## hydrogen-occupied oxygen vacancy (one H) in amorphous In2O3
r²SCAN results
remark: a learned potential made the glass; not checked against measurements; only 7 of 21 sites gave a value; leaves out levels buried in the valence band; some of its traps are shallow in r2SCAN, and may ionise in a larger cell
σ_sites of the occupied KS defect level, charge -1: 0.25 eV

## Si(111) with one H bonded to every outermost Si atom, etch step (*Si)GeI3 + HF(g) → *SiH + GeI3F(g) (HF breaking the last Ge-Si back bond), surface area of 1.15 nm² per cell
HSE06-D3(BJ)//r2SCAN+rVV10 results
remark: not checked against measurements
reactant adsorption energy before reaction (negative means binding): -0.23 eV
reaction energy at infinite separation of both reactants and products: 0.78 eV
ΔE from separated reactants to adsorbed products, prior to desorption: 0.24 eV
ΔE_des of the gaseous product: 0.53 eV

## 2H-aluminum nitride, Fe_Al center, defect charge -1, spin moment 4 μB, concentration 1·10²⁰ cm⁻³, neglecting scattering by free electrons and holes
r2SCAN + T-matrix and Boltzmann transport results
remark: this method missed its lab check on dopants that give free carriers; the defect's scattering is probably a little low; leaves out scattering by the defect's spin or reorientation
κL (⊥ c, 300 K): 154 W m⁻¹ K⁻¹
phonon thermal conductivity parallel to the c-axis at T = 300 K: 151 W m⁻¹ K⁻¹

## amorphous InGaZnO4 (cooled at 3 K/ps), O atom (bonded to 1 In and 3 Zn at 1.96 to 2.20 Å), defect-free, quenched sample 7
HSE06 on r2SCAN geometries results
remark: such values missed their lab check; a learned potential made the glass
C_Q(¹⁷O): -2.15 MHz